First-principles data

HISS gives O interstitial in amorphous In-Ga-Zn-O (In:Ga:Zn = 2:1:1) (at a site where it rests at charge 0 as a peroxide ion, with O bonded to In at 2.25 Å, In at 2.30 Å, In at 2.63 Å, and O bonded to In at 2.18 Å, In at 2.29 Å, In at 2.30 Å) (remark: a learned potential made the glass; not checked against measurements, and a related check on crystals missed; a single hole may be bound too weakly; one site in one model; includes a lasting rearrangement of the glass) a charge-state transition level (0/−1) under the CBM of 0.70 eV, a charge-state transition level (−1/−2) under the CBM of 2.26 eV, a charge-state transition level (0/−1) referenced to the VBM of 2.46 eV and a charge-state transition level (−1/−2) referenced to the VBM of 0.90 eV.